{"compound": "amorphous InGaZnO4 with 6.9 OH groups/nm²", "system": "In atom (bonded to 3 Cl, and to 2 O of the surface) of intact adsorbed InCl3, surface coverage 0.86 nm⁻²", "method": "r2SCAN ΔSCF on r2SCAN+rVV10 geometries", "remark": "its lab check passed, but had no case like this; one small patch, and a learned potential made the glass; the surface is metastable, as it has a lower form; partly dissociated, with a bond stretched by over 18%; a bond of the surface opens", "In 3d5/2 relative binding energy (substrate line set to zero) [eV]": 1.34, "initial-state contribution to the In 3d5/2 core-level shift relative to the substrate peak [eV]": 1.05, "relaxation contribution to the In 3d5/2 chemical shift with respect to the substrate peak [eV]": 0.29}
{"compound": "gaseous indium trichloride (InCl3)", "system": "In atom (bonded to 3 Cl), isolated molecule", "method": "PBEsol ΔSCF on r2SCAN+rVV10 geometries", "remark": "its lab check passed, but lacked some of these elements", "core-level shift (CLS) of In 3d5/2 relative to indium coordinated by 3 C in a free trimethylindium molecule [eV]": 2.65}
{"compound": "α-cristobalite SiO2(101) with 4.9 Q³ silanols/nm²", "system": "In atom (bonded to 3 C, and to O of the surface) of intact adsorbed InMe3, surface coverage 0.61 nm⁻²", "method": "PBEsol ΔSCF on r2SCAN+rVV10 geometries", "remark": "not checked against measurements", "core-level shift (CLS) of In 3d5/2 relative to indium coordinated by 3 C in a free trimethylindium molecule [eV]": -1.04}
{"compound": "hydroxylated bixbyite In2O3(111) substrate with 3.4 × 10¹⁴ bridging OH groups/cm²", "system": "surface In atom (bonded to 5 O, and to S of the adsorbate; 1.6 Å below the adsorbate-free surface's top heavy atom) beside reacted EtSH (split into C2H5S (on In) and H (on O)), surface coverage 0.56 nm⁻²", "method": "PBEsol ΔSCF on r2SCAN+rVV10 geometries", "remark": "its lab check passed, but had no case like this; other products may be lower", "In 3d5/2 relative binding energy (substrate line set to zero) [eV]": 0.36}
{"compound": "hydroxyl-covered (0001) face of alpha-Al2O3 bearing 15.3 bridged OH groups per square nanometre", "system": "In atom (bonded to 3 Cl, and to 2 O of the surface) of intact adsorbed InCl3, surface coverage 0.73 nm⁻²", "method": "r2SCAN ΔSCF on r2SCAN+rVV10 geometries", "remark": "not checked against measurements", "In 3d5/2 XPS peak shift in binding energy, referenced to In with 3 bonded Cl neighbours in InCl3 vapour [eV]": -3.93, "In 3d5/2 binding-energy shift excluding final-state relaxation, relative to In coordinated to 3 Cl in gaseous InCl3 [eV]": -2.89, "final-state effect on the In 3d5/2 core-electron binding energy shift from In bonded to 3 Cl in gaseous InCl3 [eV]": -1.04}
{"compound": "(0001) face of wurtzite-structure ZnO after hydroxylation, carrying 5.6 OH bridges per nm²", "system": "In atom (in C2H6In; bonded to 2 C, and to 2 O of the surface) of the adsorbed product of the step O-H* + InMe3 → O-InMe2* + CH4, surface coverage 0.92 nm⁻²", "method": "HSE06 ΔSCF on r2SCAN+rVV10 geometries", "remark": "not checked against measurements; the slab has an unscreened polarization field; the product may have lower forms", "core-level shift (CLS) of In 3d5/2 relative to indium coordinated by 3 C in a free trimethylindium molecule [eV]": -3.14}
{"compound": "bare Si(100) slab with p(2×2) dimer buckling", "system": "In atom (bonded to Cl, and to 2 Si of the surface) of intact adsorbed InCl3, surface coverage 0.85 nm⁻²", "method": "r2SCAN ΔSCF on r2SCAN+rVV10 geometries", "remark": "not checked against measurements; partly dissociated, with a bond stretched by over 18%; at best metastable, as a reacted form is lower", "In 3d5/2 XPS peak shift in binding energy, referenced to In with 3 bonded Cl neighbours in InCl3 vapour [eV]": -3.77, "In 3d5/2 binding-energy shift excluding final-state relaxation, relative to In coordinated to 3 Cl in gaseous InCl3 [eV]": -1.07, "final-state effect on the In 3d5/2 core-electron binding energy shift from In bonded to 3 Cl in gaseous InCl3 [eV]": -2.70}
{"compound": "pristine cobalt (0001) substrate", "system": "In atom (in CH3In; bonded to C, and to 3 Co of the surface) of reacted InMe3 (split into CH3In (on Co) and 2 × CH3 (on Co)), surface coverage 1.19 nm⁻²", "method": "PBEsol ΔSCF on r2SCAN+rVV10 geometries", "remark": "not checked against measurements; other products may be lower", "core-level In 3d5/2 binding-energy shift (relative to In bonded to 3 C in gaseous InMe3, after adding the adsorbate-free surface's work function) [eV]": -1.43}